formula, symmetry, functional, volume [Å³/atom]
TlGaMgSe2Te2, C2, HSE06, 31
TaW2B6, R-3m, HSE06, 9